First-principles data

formula & space group & case & method & remark & result \\
\hline
Zr4C2SbS & P-6m2 & - & GGA-PBEsol & - & lowest optical phonon at the zone centre (negative if imaginary) 91.41 cm⁻¹; resistivity from phonons at 300 K (in the basal plane) 17.79 μΩ cm; electron-phonon coupling constant λ 0.332; electrons' mean free path at 300 K 9.672 nm \\
Na3AuTe2 & R-3c & - & r²SCAN & - & lowest optical phonon at the zone centre (negative if imaginary) 40.85 cm⁻¹; mean electronic relative permittivity 5.040; long-wavelength refractive index (mean over directions) 2.245; birefringence (extraordinary less ordinary index) 0.653 \\
Si2SeS2 & Cc & - & N12 & - & lowest optical phonon at the zone centre (negative if imaginary) -36.73 cm⁻¹; mean electronic relative permittivity 4.983; long-wavelength refractive index (mean over directions) 2.232 \\
Sc2ZrTiCu8 & I4/mmm & at the lattice parameters of Sc2ZrTiAg8 & PET-OMat-S (machine-learned potential) & - & lowest optical phonon at the zone centre (negative if imaginary) 37.28 cm⁻¹ \\
LiRuF6 & P312 & biaxial ε∥ = +2.4%, (0001) plane & SevenNet-l3i5+D3(BJ) (machine-learned potential) & - & lowest optical phonon at the zone centre (negative if imaginary) 108.2 cm⁻¹ \\
Pb2Zn2Se3Te & Cm & - & PET-OMAD-S (machine-learned potential) & - & lowest optical phonon at the zone centre (negative if imaginary) 29.07 cm⁻¹ \\
InAl2B2As5 & R3m & - & r²SCAN & - & lowest optical phonon at the zone centre (negative if imaginary) 40.79 cm⁻¹ \\
Na2YBiTe3Se & Pm & - & GGA-PBEsol & - & lowest optical phonon at the zone centre (negative if imaginary) 40.90 cm⁻¹; mean electronic relative permittivity 9.567; long-wavelength refractive index (mean over directions) 3.093 \\
InSbTe3 & R3m & - & rVV10 & - & lowest optical phonon at the zone centre (negative if imaginary) 39.80 cm⁻¹ \\
HgZn2Te3 & C2 & - & r²SCAN & - & lowest optical phonon at the zone centre (negative if imaginary) 34.19 cm⁻¹; mean lattice thermal conductivity at 300 K 1.061 W/(m K); mean lattice thermal conductivity at 300 K with a single isotope of each element 1.066 W/(m K) \\
Nb2Fe & P-3m1 & - & HSE & doubtful: a missing or small moment may come from starting with too little spin, or none & lowest optical phonon at the zone centre (negative if imaginary) 185.5 cm⁻¹ \\
Sn7Ge & I-42m & - & GFN1-xTB (tight binding) & doubtful & lowest optical phonon at the zone centre (negative if imaginary) -67.26 cm⁻¹ \\